Relaxed structures from a DFT study of atomic H adsorbed on Ir(211) precovered with 1.6 (Cp) per nm²

They can include metastable forms and reference structures, such as a clean host or a free molecule. Learned potentials proposed many of the starting structures, and made any amorphous part.

A slab (C15H16Ir120), relaxed in rev-vdW-DF2 with the first 60 atoms held:
151
Lattice="13.643 0 0 -2.7286 13.3674 0 0 0 25" pbc="T T F"
Ir 6.822 0 6
Ir -0.273 1.337 6
Ir 6.276 2.674 6
Ir -0.819 4.01 6
Ir 5.73 5.347 6
Ir -1.364 6.684 6
Ir 5.184 8.02 6
Ir -1.91 9.357 6
Ir 4.639 10.694 6
Ir -2.456 12.031 6
Ir 2.183 0.446 6.788
Ir 8.732 1.782 6.788
Ir 1.637 3.119 6.788
Ir 8.186 4.456 6.788
Ir 1.091 5.792 6.788
Ir 7.64 7.129 6.788
Ir 0.546 8.466 6.788
Ir 7.094 9.803 6.788
Ir 0 11.139 6.788
Ir 6.549 12.476 6.788
Ir 11.187 0.891 7.575
Ir 4.093 2.228 7.575
Ir 10.642 3.565 7.575
Ir 3.547 4.901 7.575
Ir 10.096 6.238 7.575
Ir 3.002 7.575 7.575
Ir 9.55 8.912 7.575
Ir 2.456 10.248 7.575
Ir 9.004 11.585 7.575
Ir 1.91 12.922 7.575
Ir 0 0 8.363
Ir 6.549 1.337 8.363
Ir -0.546 2.674 8.363
Ir 6.003 4.01 8.363
Ir -1.091 5.347 8.363
Ir 5.457 6.684 8.363
Ir -1.637 8.02 8.363
Ir 4.912 9.357 8.363
Ir -2.183 10.694 8.363
Ir 4.366 12.031 8.363
Ir 9.004 0.446 9.151
Ir 1.91 1.782 9.151
Ir 8.459 3.119 9.151
Ir 1.364 4.456 9.151
Ir 7.913 5.792 9.151
Ir 0.819 7.129 9.151
Ir 7.367 8.466 9.151
Ir 0.273 9.803 9.151
Ir 6.822 11.139 9.151
Ir -0.273 12.476 9.151
Ir 4.366 0.891 9.938
Ir 10.914 2.228 9.938
Ir 3.82 3.565 9.938
Ir 10.369 4.901 9.938
Ir 3.274 6.238 9.938
Ir 9.823 7.575 9.938
Ir 2.729 8.912 9.938
Ir 9.277 10.248 9.938
Ir 2.183 11.585 9.938
Ir 8.732 12.922 9.938
Ir 13.343 1.331 10.719
Ir 6.25 2.671 10.713
Ir 12.795 3.999 10.716
Ir 5.704 5.345 10.716
Ir 12.252 6.687 10.722
Ir 5.161 8.02 10.726
Ir 11.712 9.358 10.724
Ir 4.617 10.69 10.728
Ir 11.161 12.02 10.733
Ir 4.069 13.356 10.724
Ir 2.158 0.429 11.453
Ir 8.702 1.77 11.455
Ir 1.601 3.11 11.451
Ir 8.158 4.454 11.451
Ir 1.058 5.794 11.46
Ir 7.615 7.134 11.459
Ir 0.521 8.475 11.48
Ir 7.077 9.807 11.478
Ir -0.018 11.125 11.48
Ir 6.53 12.458 11.475
Ir 11.196 0.876 12.279
Ir 4.096 2.217 12.254
Ir 10.632 3.592 12.288
Ir 3.552 4.902 12.254
Ir 10.098 6.244 12.275
Ir 3.01 7.597 12.282
Ir 9.558 8.912 12.324
Ir 2.458 10.249 12.29
Ir 9.005 11.576 12.288
Ir 1.927 12.912 12.296
Ir -0.001 0.001 13.13
Ir 6.541 1.334 13.118
Ir 13.091 2.669 13.144
Ir 6 4.004 13.132
Ir 12.552 5.338 13.093
Ir 5.45 6.681 13.147
Ir -1.634 8.027 13.11
Ir 4.914 9.361 13.128
Ir -2.18 10.696 13.137
Ir 4.368 12.027 13.129
Ir 8.958 0.471 13.757
Ir 1.869 1.785 13.775
Ir 8.429 3.113 13.769
Ir 1.335 4.442 13.776
Ir 7.859 5.768 13.751
Ir 0.805 7.087 13.761
Ir 7.336 8.43 13.766
Ir -0.312 12.507 13.765
Ir 0.219 9.789 13.913
Ir 6.757 11.134 13.906
Ir 4.255 0.913 14.519
Ir 10.808 2.203 14.487
Ir 3.715 3.558 14.516
Ir 3.185 6.171 14.495
Ir 10.327 4.846 14.633
Ir 9.775 7.523 14.565
Ir 2.656 8.851 14.562
Ir 9.187 10.216 14.564
Ir 2.093 11.606 14.561
Ir 8.637 12.946 14.557
H 4.474 2.321 15.604
C 0.429 9.837 16.097
C 6.939 11.197 16.085
H -0.966 5.807 16.196
C 11.596 5.888 16.287
C 10.869 7.177 16.372
C 1.524 8.853 16.392
C 8.021 10.202 16.375
C 1.05 11.172 16.39
C 7.575 12.524 16.383
H -0.571 9.64 16.503
H 5.934 11.002 16.481
C 9.4 5.358 16.638
C 9.473 6.845 16.591
H 9.717 0.005 16.734
C 10.734 4.824 16.727
H 11.365 8.086 16.718
H 7.778 9.197 16.718
C 2.752 9.56 16.656
C 9.255 10.89 16.66
C 2.457 11.004 16.655
H 0.457 12.015 16.747
C 8.977 12.338 16.659
H 1.311 7.847 16.757
H 8.499 4.812 16.91
H 11.039 3.856 17.121
H 8.767 7.454 17.156
H 3.619 9.136 17.163
H 10.107 10.46 17.189
H 3.087 11.736 17.161
H 9.619 13.06 17.164

A slab (C15H16Ir120), relaxed in rev-vdW-DF2 with the first 60 atoms held:
151
Lattice="13.643 0 0 -2.7286 13.3674 0 0 0 25" pbc="T T F"
Ir 6.822 0 6
Ir -0.273 1.337 6
Ir 6.276 2.674 6
Ir -0.819 4.01 6
Ir 5.73 5.347 6
Ir -1.364 6.684 6
Ir 5.184 8.02 6
Ir -1.91 9.357 6
Ir 4.639 10.694 6
Ir -2.456 12.031 6
Ir 2.183 0.446 6.788
Ir 8.732 1.782 6.788
Ir 1.637 3.119 6.788
Ir 8.186 4.456 6.788
Ir 1.091 5.792 6.788
Ir 7.64 7.129 6.788
Ir 0.546 8.466 6.788
Ir 7.094 9.803 6.788
Ir 0 11.139 6.788
Ir 6.549 12.476 6.788
Ir 11.187 0.891 7.575
Ir 4.093 2.228 7.575
Ir 10.642 3.565 7.575
Ir 3.547 4.901 7.575
Ir 10.096 6.238 7.575
Ir 3.002 7.575 7.575
Ir 9.55 8.912 7.575
Ir 2.456 10.248 7.575
Ir 9.004 11.585 7.575
Ir 1.91 12.922 7.575
Ir 0 0 8.363
Ir 6.549 1.337 8.363
Ir -0.546 2.674 8.363
Ir 6.003 4.01 8.363
Ir -1.091 5.347 8.363
Ir 5.457 6.684 8.363
Ir -1.637 8.02 8.363
Ir 4.912 9.357 8.363
Ir -2.183 10.694 8.363
Ir 4.366 12.031 8.363
Ir 9.004 0.446 9.151
Ir 1.91 1.782 9.151
Ir 8.459 3.119 9.151
Ir 1.364 4.456 9.151
Ir 7.913 5.792 9.151
Ir 0.819 7.129 9.151
Ir 7.367 8.466 9.151
Ir 0.273 9.803 9.151
Ir 6.822 11.139 9.151
Ir -0.273 12.476 9.151
Ir 4.366 0.891 9.938
Ir 10.914 2.228 9.938
Ir 3.82 3.565 9.938
Ir 10.369 4.901 9.938
Ir 3.274 6.238 9.938
Ir 9.823 7.575 9.938
Ir 2.729 8.912 9.938
Ir 9.277 10.248 9.938
Ir 2.183 11.585 9.938
Ir 8.732 12.922 9.938
Ir 13.347 1.337 10.719
Ir 6.249 2.678 10.725
Ir 12.804 4.008 10.724
Ir 5.708 5.343 10.732
Ir 12.253 6.674 10.729
Ir 5.16 8.01 10.726
Ir 11.707 9.353 10.718
Ir 4.609 10.684 10.716
Ir 11.162 12.026 10.716
Ir 4.064 13.364 10.716
Ir 2.158 0.449 11.46
Ir 8.703 1.788 11.455
Ir 1.613 3.123 11.48
Ir 8.163 4.462 11.48
Ir 1.073 5.777 11.475
Ir 7.619 7.11 11.479
Ir 0.525 8.455 11.452
Ir 7.061 9.787 11.456
Ir -0.03 11.135 11.451
Ir 6.516 12.47 11.455
Ir 11.194 0.9 12.254
Ir 4.101 2.228 12.321
Ir 10.654 3.58 12.296
Ir 3.55 4.892 12.288
Ir 10.098 6.238 12.29
Ir 3.013 7.56 12.283
Ir 9.561 8.891 12.28
Ir 2.444 10.274 12.29
Ir 9.011 11.584 12.255
Ir 1.91 12.927 12.274
Ir 6.551 1.338 13.106
Ir -0.547 2.679 13.127
Ir 6.003 4.015 13.136
Ir -1.091 5.351 13.132
Ir 5.461 6.68 13.129
Ir 12.002 8.018 13.124
Ir 4.899 9.358 13.141
Ir 11.451 10.681 13.146
Ir 4.369 12.027 13.094
Ir -2.729 13.361 13.132
Ir 8.979 0.432 13.773
Ir 1.88 1.745 13.765
Ir 8.436 3.074 13.764
Ir 0.774 7.156 13.757
Ir 7.325 8.5 13.763
Ir 0.243 9.796 13.771
Ir 6.79 11.139 13.776
Ir -0.327 12.452 13.751
Ir 1.302 4.452 13.901
Ir 7.858 5.78 13.91
Ir 10.823 2.167 14.521
Ir 2.625 8.887 14.491
Ir 9.166 10.27 14.494
Ir 8.636 12.886 14.517
Ir 4.322 0.84 14.559
Ir 3.728 3.532 14.562
Ir 10.293 4.846 14.564
Ir 3.179 6.263 14.563
Ir 9.727 7.601 14.558
Ir 2.142 11.531 14.633
H 11.582 0.961 15.602
C 1.476 4.509 16.082
C 8.058 5.826 16.094
H 4.504 12.491 16.187
C 3.423 12.575 16.279
C 5.434 0.501 16.36
C 2.556 3.512 16.371
C 9.156 4.846 16.39
C 2.113 5.833 16.385
C 8.675 7.164 16.385
H 0.469 4.311 16.471
H 7.055 5.619 16.49
C 4.036 0.179 16.592
C 1.226 12.06 16.641
H 5.942 1.411 16.685
H 2.31 2.506 16.709
C 3.792 4.197 16.659
C 3.515 5.645 16.663
C 10.38 5.558 16.657
H 1.528 6.683 16.737
C 10.081 7 16.655
H 8.077 8.005 16.739
C 2.557 11.517 16.725
H 8.945 3.839 16.75
H 0.322 11.52 16.918
H 2.857 10.549 17.12
H 3.34 0.794 17.163
H 4.641 3.762 17.189
H 11.248 5.138 17.166
H 4.152 6.366 17.177
H 10.711 7.733 17.159

A slab (C15H16Ir120), relaxed in rev-vdW-DF2 with the first 60 atoms held:
151
Lattice="13.643 0 0 -2.7286 13.3674 0 0 0 25" pbc="T T F"
Ir 6.822 0 6
Ir -0.273 1.337 6
Ir 6.276 2.674 6
Ir -0.819 4.01 6
Ir 5.73 5.347 6
Ir -1.364 6.684 6
Ir 5.184 8.02 6
Ir -1.91 9.357 6
Ir 4.639 10.694 6
Ir -2.456 12.031 6
Ir 2.183 0.446 6.788
Ir 8.732 1.782 6.788
Ir 1.637 3.119 6.788
Ir 8.186 4.456 6.788
Ir 1.091 5.792 6.788
Ir 7.64 7.129 6.788
Ir 0.546 8.466 6.788
Ir 7.094 9.803 6.788
Ir 0 11.139 6.788
Ir 6.549 12.476 6.788
Ir 11.187 0.891 7.575
Ir 4.093 2.228 7.575
Ir 10.642 3.565 7.575
Ir 3.547 4.901 7.575
Ir 10.096 6.238 7.575
Ir 3.002 7.575 7.575
Ir 9.55 8.912 7.575
Ir 2.456 10.248 7.575
Ir 9.004 11.585 7.575
Ir 1.91 12.922 7.575
Ir 0 0 8.363
Ir 6.549 1.337 8.363
Ir -0.546 2.674 8.363
Ir 6.003 4.01 8.363
Ir -1.091 5.347 8.363
Ir 5.457 6.684 8.363
Ir -1.637 8.02 8.363
Ir 4.912 9.357 8.363
Ir -2.183 10.694 8.363
Ir 4.366 12.031 8.363
Ir 9.004 0.446 9.151
Ir 1.91 1.782 9.151
Ir 8.459 3.119 9.151
Ir 1.364 4.456 9.151
Ir 7.913 5.792 9.151
Ir 0.819 7.129 9.151
Ir 7.367 8.466 9.151
Ir 0.273 9.803 9.151
Ir 6.822 11.139 9.151
Ir -0.273 12.476 9.151
Ir 4.366 0.891 9.938
Ir 10.914 2.228 9.938
Ir 3.82 3.565 9.938
Ir 10.369 4.901 9.938
Ir 3.274 6.238 9.938
Ir 9.823 7.575 9.938
Ir 2.729 8.912 9.938
Ir 9.277 10.248 9.938
Ir 2.183 11.585 9.938
Ir 8.732 12.922 9.938
Ir 13.341 1.332 10.726
Ir 6.254 2.666 10.72
Ir 12.798 3.999 10.717
Ir 5.704 5.345 10.715
Ir 12.253 6.682 10.724
Ir 5.158 8.015 10.718
Ir 11.708 9.358 10.723
Ir 4.612 10.694 10.728
Ir 11.163 12.022 10.725
Ir 4.073 13.363 10.723
Ir 1.61 3.112 11.448
Ir 2.158 0.432 11.453
Ir 8.707 1.768 11.48
Ir 8.162 4.444 11.458
Ir 1.06 5.792 11.454
Ir 7.613 7.123 11.451
Ir 0.514 8.475 11.487
Ir 7.073 9.803 11.453
Ir -0.026 11.125 11.483
Ir 6.525 12.481 11.475
Ir 11.182 0.899 12.284
Ir 4.1 2.221 12.258
Ir 10.645 3.566 12.316
Ir 3.55 4.903 12.255
Ir 10.1 6.235 12.277
Ir 3.003 7.601 12.278
Ir 9.555 8.883 12.294
Ir 2.458 10.251 12.287
Ir 9.009 11.604 12.282
Ir 1.926 12.914 12.294
Ir -0.002 0.009 13.131
Ir 6.548 1.331 13.124
Ir -0.543 2.672 13.138
Ir 6 4.018 13.13
Ir 12.551 5.335 13.104
Ir 5.443 6.694 13.148
Ir -1.634 8.026 13.097
Ir 4.907 9.358 13.125
Ir 11.452 10.696 13.144
Ir 4.368 12.027 13.132
Ir 1.875 1.787 13.775
Ir 8.413 3.142 13.763
Ir 1.333 4.444 13.776
Ir 7.85 5.796 13.751
Ir 0.804 7.083 13.761
Ir 7.339 8.46 13.772
Ir 6.792 11.1 13.757
Ir -0.315 12.507 13.765
Ir 8.945 0.423 13.9
Ir 0.222 9.796 13.912
Ir 4.257 0.913 14.522
Ir 3.72 3.563 14.518
Ir 3.184 6.175 14.495
Ir 9.17 10.23 14.494
Ir 10.815 2.22 14.556
Ir 10.294 4.924 14.559
Ir 9.766 7.61 14.639
Ir 2.652 8.853 14.559
Ir 2.094 11.61 14.558
Ir 8.655 12.862 14.559
H 4.48 2.32 15.604
C 9.132 0.441 16.082
C 0.427 9.849 16.098
H -1.287 7.539 16.169
C 11.376 7.082 16.283
C 9.733 1.783 16.368
C 11.169 5.622 16.376
C 1.521 8.861 16.39
C 1.054 11.182 16.389
C 7.511 12.842 16.384
H 8.129 0.227 16.473
H -0.572 9.663 16.512
C 9.745 5.428 16.59
C 9.139 6.788 16.642
C 11.454 0.2 16.658
C 11.139 1.639 16.654
H 9.112 2.611 16.707
H 11.966 4.956 16.71
C 10.192 7.769 16.72
C 2.751 9.565 16.652
C 2.46 11.008 16.653
H 7.308 11.831 16.738
H 0.464 12.026 16.747
H 1.309 7.855 16.756
H 8.106 6.97 16.934
H 9.302 4.6 17.145
H 10.13 8.781 17.116
H 11.756 2.372 17.176
H 3.621 9.139 17.153
H 3.094 11.737 17.158
H 9.601 13.159 17.164
